First-principles data

With GGA-PBEsol, we obtain for SnSi (Pmma) a DOS within ~0.2 eV of E_F of 0.151 states/eV per atom.
With GGA-PBE, we obtain for a WAlCN(11-20) slab (P3m1) (6.2 Å slab) a DOS within ~0.2 eV of E_F of 0.333 states/eV per atom.
With r²SCAN, we obtain for a MoCrCN(11-20) slab (P-6m2) (6.9 Å slab) (remark: doubtful) a DOS within ~0.2 eV of E_F of 0.587 states/eV per atom.
Calculations on Co2AlSi2 (P-3m1) with GGA-PBEsol yield a DOS within ~0.2 eV of E_F of 0.303 states/eV per atom.